{"compound": "4H-SiC", "space_group": "P63mc", "system": "Mn on Si's site, 4H polytype, charge +1, spin 1, on the hexagonal site of Si, about C3v symmetry", "method": "DD-PBE0 on HSE06 geometries", "remark": "may be spin-contaminated", "net spin on all the C atoms [electrons]": -0.56, "net spin on all the Mn atoms [electrons]": 2.44, "net spin on all the Si atoms [electrons]": 0.12}
{"compound": "Si₂₈B₂₄N₅₄C₈H₁₀ model of amorphous SiBCN with 8 at.% hydrogen", "system": "one H2O molecule, at one cell's bottleneck, centred 1.7 Å from the nearest atom of the undisturbed glass, closest contact O to B 1.63 Å", "method": "r2SCAN on r2SCAN+rVV10 geometries", "remark": "not checked against measurements; the glass is a bond-switching model; for the intact gas, which may also react with the glass; the gas only turns or shifts at the saddle", "barrier to permeation (highest point of the easiest path through the glass, relative to the free gas) [eV]": 0.41, "barrier to diffusion (highest point of the easiest path through the glass, relative to the lowest site) [eV]": 1.42}
{"compound": "TaIrSi", "space_group": "Pnma", "system": "r2SCAN structure, axes b < a < c", "method": "HSE06 + Boltzmann transport with a constant mean free path", "remark": "not checked against measurements", "transverse orbital magnetoresistance Δρ/ρ (averaged over three axes, with field times mean free path at 100 T nm) [%]": 2.0, "transverse orbital magnetoresistance Δρ/ρ (averaged over three axes, with field times mean free path at 1000 T nm) [%]": 69, "longitudinal orbital magnetoresistance Δρ/ρ (averaged over three axes, with field times mean free path at 100 T nm) [%]": 0.94, "longitudinal orbital magnetoresistance Δρ/ρ (averaged over three axes, with field times mean free path at 1000 T nm) [%]": 20}
{"compound": "interstitial O₂ in amorphous Ga-Zn-O (Ga:Zn = 2:1)", "system": "at a site beside a void where it rests at charge 0 as a triplet O2 molecule, with O bonded to Zn at 2.34 Å, and O bonded to no metal, Fermi level at the conduction band minimum, against O2 gas", "method": "HISS", "remark": "a learned potential made the glass; not checked against measurements, and a related check on crystals missed; without dispersion; one site in one model; includes a lasting rearrangement of the glass", "formation energy (charge 0) [eV]": 1.09}